Computed values

## Hg2Sb3I (C2/c)
HSE06 results
calculated smallest direct band-gap energy E_g,dir: 1.39 eV

## RbNaSiO3 (Pc)
HSE06 results
calculated smallest direct band-gap energy E_g,dir: 5.69 eV

## Lu₂CaTe₂Br₄ (C2/m)
HSE06 results
calculated smallest direct band-gap energy E_g,dir: 2.72 eV

## NaSeO2F (Cc)
HSE06 results
calculated smallest direct band-gap energy E_g,dir: 4.02 eV

## WO2I2 (Imm2)
HSE06 results
calculated smallest direct band-gap energy E_g,dir: 0.71 eV

## InTeBr (P2₁/c)
r²SCAN+rVV10 results
calculated smallest direct band-gap energy E_g,dir: 2.08 eV

## InYNa₂O₄ (C2/m)
r2SCAN results
calculated smallest direct band-gap energy E_g,dir: 3.37 eV

## strontium selenogallate (Cccm)
HSE06 results
calculated smallest direct band-gap energy E_g,dir: 2.90 eV

## chalcopyrite lithium aluminum telluride
HSE06 results
calculated smallest direct band-gap energy E_g,dir: 3.13 eV

## AuCuI₂ (C2/m)
HSE06 results
calculated smallest direct band-gap energy E_g,dir: 3.13 eV

## TlGeBrF₂ (P2₁/m)
HSE06 results
calculated smallest direct band-gap energy E_g,dir: 3.94 eV

## Bi4SnTe7 (P-3m1)
HSE06 results
calculated smallest direct band-gap energy E_g,dir: 0.81 eV